r2SCAN predicts that Pd at the Ga position in cubic GaAs (lowest-energy structure taken separately for each charge) (remark: the spin is unsure) has a relaxation volume (charge +1, Fermi level at the valence band top) of 0.4 Å³, a relaxation volume (charge +1, Fermi level at the conduction band bottom) of 18.1 Å³, a slope of the formation energy with tensile biaxial strain in the (001) plane (charge +1, Fermi level at the valence band top, minimum over orientations) of -61 meV/%, a slope of the formation energy with tensile biaxial strain in the (001) plane (charge +1, Fermi level at the valence band top, maximum over orientations) of 27 meV/%, a slope of the formation energy with tensile strain under uniaxial stress along [110] (charge +1, Fermi level at the valence band top, minimum over orientations) of -30 meV/% and a slope of the formation energy with tensile strain under uniaxial stress along [110] (charge +1, Fermi level at the valence band top, maximum over orientations) of 13 meV/%.

HSEsol gives Mg at the Si position complexed with F in an interstitial position in 4H-SiC (lowest-energy structure taken separately for each charge) (remark: the spin is unsure; not checked against measurements) a lowest principal value of the elastic dipole (positive if it expands the crystal) (charge +1, Fermi level at the valence band top) of 18.2 eV, a middle principal value of the elastic dipole (positive if it expands the crystal) (charge +1, Fermi level at the valence band top) of 19.4 eV and a highest principal value of the elastic dipole (positive if it expands the crystal) (charge +1, Fermi level at the valence band top) of 27.7 eV.

optB88-vdW//rev-vdW-DF2 gives the fragmentation of surface-bound SiH3N(C(CH3)(NCH(CH3)2))(CH(CH3)2) into the adsorbates N,N'-diisopropylacetamidinate and SiH3 on the cobalt/silicon-terminated (100) face of CoSi (iPr-amd: N,N'-diisopropylacetamidinate) (remark: the same calculation in rev-vdW-DF2 missed its lab check; a lower, chelated state may have been missed; a lower path, on which other bonds change too, may exist; it probably has a faster way to split) an activation barrier from the adsorbed reactant of 1.65 eV.

DD-PBE0 on HSE06 geometries predicts that Cr at the Hf position in HfZrO4 (space group Pc, #7) (polar orthorhombic, layer-by-layer Hf/Zr ordering on (001), defect charge -1, total spin 3/2, defect point group ≈ C1) has a net spin on all the Cr atoms of 2.88 electrons, a net spin on all the Hf atoms of 0.01 electrons, a net spin on all the O atoms of 0.09 electrons and a net spin on all the Zr atoms of 0.02 electrons.

optB88-vdW//rev-vdW-DF2 gives the reaction Sc(Me-amd)Cp2* → Sc(CH3NC(CH3)NCH2)Cp2* + H* on Al/Sc-terminated Al3Sc(111) precovered with 10.3 Sc per nm² (2.03 nm² cell, Me-amd: N,N'-dimethylacetamidinate) (remark: the same calculation in rev-vdW-DF2 missed its lab check on clean surfaces' barriers; further bonds break past the saddle) an energy of the transition state relative to the gas-phase reactant of -4.07 eV.

LDA predicts that polar o-ZrO2 co-doped on the cation sublattice with Zn (3.12%) and Mo (3.12%) (zero stress, one Zr30ZnMoO64 SQS supercell, best unconstrained minimum-energy path found for switching 32 f.u.) (remark: not checked against measurements) has a switching barrier of 18.8 meV per formula unit.

HSE06 gives Mn at the Ga position complexed with Sc at the Ga position in wurtzite GaN (space group P6_3mc, #186) (charge -1, spin 5/2, about Cs symmetry, nucleus: Ga with 4 N at 1.90 to 1.96 Å, 3.19 Å from the atom with the most spin, mean of 2 alike) a quadrupole coupling eQVzz/h of ⁶⁹Ga of -13.0 MHz, a field-gradient asymmetry η of 0.21, a net spin on the atom (in its Voronoi cell) of 0.010 electrons, a net s spin on the atom (in its PAW sphere) of 0.002 electrons, a net p spin on the atom (in its PAW sphere) of 0.003 electrons and a net d spin on the atom (in its PAW sphere) of 0.003 electrons.

rev-vdW-DF2//r2SCAN+rVV10 gives SiH2(NHtBu)2 adsorbed on bare bixbyite Y2O3(111) (coverage 0.52 per nm², intact) (remark: not checked against measurements) an adsorption energy (negative if bound) of -1.94 eV.

transition-state theory on r2SCAN+rVV10 gives the reaction Mg-O-H* + LaCp3 → Mg-O-La(C5H5)2* + CpH (next cycle's ligand exchange; following O-H* + MgCp2 → O-Mg(C5H5)* + CpH and then O-Mg(C5H5)* + H2O → O-Mg(OH)* + CpH; the grafted Mg is bonded to two O and one OH of the surface) on hydroxylated α-cristobalite SiO2(101) (single silanols, 4.9 OH/nm²) (lateral cell size 1.63 nm²) (remark: this method missed its lab check on barriers; the reference surface relaxed to a lower form; the starting fragment isn't quite the equation's) a log10 of the rate constant of crossing the barrier in s⁻¹ (from the adsorbed state, 100 °C) of 8.4, a log10 of the rate constant of crossing the barrier in s⁻¹ (from the adsorbed state, 200 °C) of 9.3, a log10 of the rate constant of crossing the barrier in s⁻¹ (from the adsorbed state, 300 °C) of 9.9 and a log10 of the rate constant of crossing the barrier in s⁻¹ (from the adsorbed state, 400 °C) of 10.3.

RPBE predicts that Ta at the W position complexed with H in an interstitial position in 2H-WSe2 (2H, measured lattice constants, charge state 0, point group C2v) has a mean distance from H to 2 W neighbours (for the defect's H) of 1.897 Å.

ωB97M-V//ωB97X-D3(BJ) predicts that the gas-phase dissociative ionization e⁻ + CoF(iPr-amd) → Co(iPr-amd) + F⁺ + 2 e⁻ (iPr-amd: N,N'-diisopropylacetamidinato) (remark: not checked against measurements) has a thermochemical threshold energy at 0 K of 23.06 eV.

binary-encounter-Bethe (BEB) theory on G0W0 levels//ωB97X-D3(BJ) gives gaseous FCO (name: fluoroformyl radical) (remark: not checked against measurements) a total electron-impact ionization cross section at 12 eV of 0.0205 Å², a total electron-impact ionization cross section at 15 eV of 0.122 Å², a total electron-impact ionization cross section at 20 eV of 0.619 Å², a total electron-impact ionization cross section at 30 eV of 1.88 Å², a total electron-impact ionization cross section at 50 eV of 3.26 Å² and a total electron-impact ionization cross section at 70 eV of 3.83 Å².

r2SCAN predicts that Cr at the In position in InAl3As4 (space group P-43m, #215) (alloy with ordered site occupancies) has a distance from the Cr atom to its nearest neighbour, As (charge -2) of 2.52 Å and a displacement of the Cr atom from the lattice site (charge -2) of 0.01 Å.

HSE06 predicts that a vacancy on the In sublattice complexed with H in an interstitial position in InGaZnO4 (space group P2/m, #10) (cation-ordered model, 6-fold O-coordinated In site, mean neighbour distance 2.19 Å, spin moment 2 μB at charge +2 and 1 μB at charge +1) (remark: the same atoms are lower as another defect; one vibration describes it poorly; such values missed their lab check) has an effective phonon energy (charge +2, along the +2/+1 configuration coordinate) of 15 meV, a Huang Rhys factor (charge +1, from the geometry of charge +2) of 74 and an effective phonon energy (charge +1, along the +2/+1 configuration coordinate) of 25 meV.

PW6B95-D3(BJ)//ωB97X-D3(BJ) predicts that the reactant complex of the gas-phase abstraction Hf(N(CH3)2)4 + OH → Hf(CH3NCH2)(N(CH3)2)3 + H2O (doublet) (remark: not checked against measurements) has an enthalpy at 298 K relative to the separated reactants of -245.3 kJ/mol.

rev-vdW-DF2 predicts that Si2Cl6 decomposition (Si2Cl6* → 2 SiCl3*) on Ni/Si-terminated NiSi(111) predosed with 1.7 CH2CHCH2 per nm² (lateral cell area: 1.16 nm²) (remark: this method missed its lab check on clean surfaces' barriers; the layer rearranges into a higher form than its reference, and a lower one may exist; DFT didn't follow the whole path; the clean surface's value is doubtful; it binds differently on the clean surface) has an energy of the transition state less that on the clean surface, both relative to the gas of 0.35 eV.

r2SCAN gives Zr at the Σ13 symmetric tilt grain boundary of bcc Mo with boundary plane (431) and tilt axis [-111] (Mo substitutional site, 2.3 Å off the boundary plane, 1 solute/1.01 nm²) (remark: this method missed its lab check) a segregation energy from a substitutional site in bulk Mo (negative if bound) of 0.05 eV.

optB88-vdW on rev-vdW-DF2 geometries predicts that an ordered monolayer of the amine C6H7N (R-NH2 → RNH2*, R = phenyl) on unpassivated (0001) face of hexagonal La2O3 (2.99 × 10¹⁴ molecules/cm², 2 per cell) (remark: not checked against measurements) has a reaction energy per molecule (from the uncoated surface and the gas, negative if favourable) of -1.20 eV.

HSE06 gives Rh at the Ge position in zinc blende GeSi (ordered approximant, zero net defect charge, unpaired electrons: 1) (remark: rough, as its electronic state depends on the k-points) an on-site force constant of Rh (softest direction) of 13.3 eV/Å², an on-site force constant of Rh (intermediate direction) of 13.3 eV/Å² and an on-site force constant of Rh (stiffest direction) of 16.4 eV/Å².

harmonic transition-state theory on r2SCAN+rVV10//rev-vdW-DF2 predicts that the step in which adsorbed Rh(CH2CHCH2)3 and adsorbed H react to give adsorbed Rh(CH2CHCH2)2 and adsorbed CH3CHCH2 on Rh(111) (remark: the same calculation in rev-vdW-DF2 missed its lab check on barriers; the barrier may be far too high, as the path may not begin at the reactant's lowest pose; only an estimate, as no saddle converged; the slab's lower magnetic state isn't used) has a log10 of the forward rate constant in s⁻¹ (200 °C, per site at unit coverages) of 2.1, a log10 of the forward rate constant in s⁻¹ (300 °C, per site at unit coverages) of 4.1, a log10 of the forward rate constant in s⁻¹ (400 °C, per site at unit coverages) of 5.5 and a log10 of the backward rate constant in s⁻¹ (300 °C, per site at unit coverages) of -10.4.

ωB97M-V//ωB97X-D3(BJ) gives gaseous MnEt(CO)4⁺ (cation of: tetracarbonyl(ethyl)manganese) a ground-state spin multiplicity of 2.

PBEsol predicts that Cl in an interstitial position in cubic BP (charge state +1) (remark: from a small supercell, whose images affect the defect strongly) has a distance from Cl to P (the 2nd nearest P) of 2.35 Å and a stretching force constant between Cl and P (the 2nd nearest P) of 7.0 eV/Å².

optB88-vdW//rev-vdW-DF2 gives the reaction CF* → C* + F* on Ru(0001) precovered with 3.9 CN per nm² (lateral cell area: 1.02 nm²) (remark: not checked against measurements) a reaction energy (each species adsorbed separately) of 0.08 eV.

r2SCAN+rVV10 predicts that a shorted capacitor of polar (Pca21) ZrO2 (001) between CoAl(110) electrodes (8 cation planes thick, CsCl-type CoAl strained to fit the film, abrupt single-domain model, polarization counted from cubic fluorite) (remark: this method missed its lab check; the electrode is strained by up to 6.5%; sensitive to spin; includes any change in the interface's bonding) has a change in the electron barrier on polarization switching (pointing away from the electrode minus toward it) of -1.12 eV and an effective screening length of -0.072 Å.